formula; system; method; I-H distance in the transition state (breaking bond) [Å]; N-H distance in the transition state (forming bond) [Å]; magnitude of the transition state's imaginary frequency (rigid slab) [cm-1]; net Bader charge on the adsorbate in the transition state [e]; zero-point correction to the forward barrier [eV]
reaction Me-amd* + HI* → HMe-amd* + I* on Ru(0001); HMe-amd: N,N'-dimethylacetamidine, Me-amd: N,N'-dimethylacetamidinate; rev-vdW-DF2; 1.73; 2.05; 192; -0.56; -0.04